rock salt Al0.67Sc0.33N with Zn on 8.33% of the cation sites and Si on 8.33% of the cation sites, stress-free, one quasi-random Al24Sc16Si4Zn4N48 cell
functional: PBEsol
remark: the same calculation in r2SCAN+rVV10 missed its lab check
energy relative to the wurtzite phase: 108.3 meV per formula unit

layered hexagonal phase of ZnO with aluminum on 12.5% of the cation sites and a compensating cation-vacancy concentration of 6.25% of those sites, constrained to stay flat, no applied stress, one SQS realization with cell contents Zn39Al6O48
functional: r²SCAN
remark: not checked against measurements
energy relative to the wurtzite phase: 68.4 meV per formula unit

planar-constrained layered hexagonal phase of AlN with 8.33% of the cations replaced by Ti and 8.33% of the anions by C, no applied stress, one SQS realization with cell contents Al44Ti4C4N44
functional: HSE06 on r²SCAN+rVV10 geometries
remark: not checked against measurements
energy relative to the wurtzite phase: 165.2 meV per formula unit

zinc blende ZnO with Li on 16.7% of the cation sites and In on 16.7% of the cation sites, stress-free, one quasi-random Zn32Li8In8O48 cell
functional: HSE06 on r²SCAN+rVV10 geometries
remark: not checked against measurements
energy relative to the wurtzite phase: 9.7 meV per formula unit

rock salt GaN with Ca on 16.7% of the cation sites and Sn on 16.7% of the cation sites, stress-free, one quasi-random Ga32Ca8Sn8N48 cell
functional: r²SCAN+rVV10
remark: this method missed its lab check
energy relative to the wurtzite phase: 453.3 meV per formula unit

layered hexagonal (held flat) ZnO with Ga on 8.33% of the cation sites and compensating vacancies on 4.17% of the cation sites, stress-free, one quasi-random Zn42Ga4O48 cell
functional: r²SCAN+rVV10
remark: not checked against measurements
energy relative to the wurtzite phase: 81.5 meV per formula unit

rock salt AlN with Be on 8.33% of the cation sites and Zr on 8.33% of the cation sites, stress-free, one quasi-random Al40Be4Zr4N48 cell
functional: LDA
remark: the same calculation in r2SCAN+rVV10 missed its lab check
energy relative to the wurtzite phase: 172.5 meV per formula unit

Zn/Ti co-doped rocksalt Al0.67Sc0.33N with 8.33% Zn and 8.33% Ti on the cation sites, no applied stress, one SQS realization with cell contents Al24Sc16Ti4Zn4N48
functional: HSE06 on r²SCAN+rVV10 geometries
remark: the same calculation in r2SCAN+rVV10 missed its lab check
energy relative to the wurtzite phase: 71.0 meV per formula unit

manganese-doped zinc blende ZnO, 33.3 at.% on the cation sublattice, no applied stress, one SQS realization with cell contents Zn32Mn16O48
functional: HSE06 on r²SCAN+rVV10 geometries
remark: not checked against measurements; an electronic state is unsure; a structure has almost no gap, so the k-mesh may be too coarse
energy relative to the wurtzite phase: 24.0 meV per formula unit

zinc and tin co-doped GaN, hexagonal BN-like polymorph with planarity enforced, 16.7% and 16.7% of cation sites respectively, no applied stress, one SQS realization with cell contents Ga32Zn8Sn8N48
functional: HSE06 on r²SCAN+rVV10 geometries
remark: not checked against measurements
energy relative to the wurtzite phase: 392.6 meV per formula unit

chromium-doped GaN, hexagonal BN-like polymorph with planarity enforced, 16.7% cation-site doping, no applied stress, one SQS realization with cell contents Ga40Cr8N48
functional: HSE06 on r²SCAN+rVV10 geometries
remark: not checked against measurements
energy relative to the wurtzite phase: 327.1 meV per formula unit

zinc and titanium co-doped Al0.67Sc0.33N, hexagonal BN-like polymorph with planarity enforced, 2.08% and 2.08% of cation sites respectively, no applied stress, one SQS realization with cell contents Al30Sc16TiZnN48
functional: PBEsol
remark: not checked against measurements
energy relative to the wurtzite phase: 30.8 meV per formula unit

magnesium and tin co-doped GaN, hexagonal BN-like polymorph with planarity enforced, 16.7% and 16.7% of cation sites respectively, no applied stress, one SQS realization with cell contents Ga32Mg8Sn8N48
functional: LDA
remark: not checked against measurements
energy relative to the wurtzite phase: 339.8 meV per formula unit

Ca/Nb co-doped rocksalt GaN with 25% Ca and 12.5% Nb on the cation sites, no applied stress, one SQS realization with cell contents Ga30Ca12Nb6N48
functional: HSE06 on r²SCAN+rVV10 geometries
remark: the same calculation in r2SCAN+rVV10 missed its lab check
energy relative to the wurtzite phase: 329.1 meV per formula unit

gallium and lanthanum co-doped AlN, hexagonal BN-like polymorph with planarity enforced, 8.33% and 8.33% of cation sites respectively, no applied stress, one SQS realization with cell contents Al40Ga4La4N48
functional: r²SCAN
remark: not checked against measurements
energy relative to the wurtzite phase: 309.9 meV per formula unit

Mg/Sn co-doped zinc-blende GaN (4.17% Mg and 4.17% Sn, as fractions of cation sites), no applied stress, one SQS realization with cell contents Ga44Mg2Sn2N48
functional: HSE06 on r²SCAN+rVV10 geometries
remark: not checked against measurements
energy relative to the wurtzite phase: 28.8 meV per formula unit

layered hexagonal (held flat) AlN with Li on 2.08% of the cation sites and Ti on 4.17% of the cation sites, stress-free, one quasi-random Al45Ti2LiN48 cell
functional: r²SCAN
remark: not checked against measurements
energy relative to the wurtzite phase: 178.5 meV per formula unit

layered hexagonal (held flat) AlN with Si on 8.33% of the cation sites and C on 8.33% of the anion sites, stress-free, one quasi-random Al44Si4C4N44 cell
functional: r²SCAN
remark: not checked against measurements
energy relative to the wurtzite phase: 281.9 meV per formula unit

layered hexagonal (held flat) ZnO with Li on 8.33% of the cation sites and Y on 8.33% of the cation sites, stress-free, one quasi-random Zn40Li4Y4O48 cell
functional: r²SCAN+rVV10
remark: not checked against measurements
energy relative to the wurtzite phase: 63.2 meV per formula unit

zinc blende Zn0.67Mg0.33O with Al on 4.17% of the cation sites and compensating vacancies on 2.08% of the cation sites, stress-free, one quasi-random Zn29Mg16Al2O48 cell
functional: PBEsol
remark: not checked against measurements
energy relative to the wurtzite phase: 31.2 meV per formula unit

dysprosium-doped AlN, hexagonal BN-like polymorph with planarity enforced, 25% cation-site doping, no applied stress, one SQS realization with cell contents Al36Dy12N48
functional: PBEsol
remark: not checked against measurements
energy relative to the wurtzite phase: 204.8 meV per formula unit

As-substituted zinc blende Al0.67Sc0.33N (2.08% of anion sites), no applied stress, one SQS realization with cell contents Al32Sc16N47As
functional: HSE06 on r²SCAN+rVV10 geometries
remark: not checked against measurements
energy relative to the wurtzite phase: 108.7 meV per formula unit

manganese-doped ZnO, hexagonal BN-like polymorph with planarity enforced, 4.17% cation-site doping, no applied stress, one SQS realization with cell contents Zn46Mn2O48
functional: HSE06 on r²SCAN+rVV10 geometries
remark: not checked against measurements; a structure has almost no gap, so the k-mesh may be too coarse
energy relative to the wurtzite phase: 126.8 meV per formula unit

rock salt GaN with Li on 12.5% of the cation sites and Ta on 12.5% of the cation sites, stress-free, one quasi-random Ga36Li6Ta6N48 cell
functional: PBEsol
remark: the same calculation in r2SCAN+rVV10 missed its lab check
energy relative to the wurtzite phase: 349.3 meV per formula unit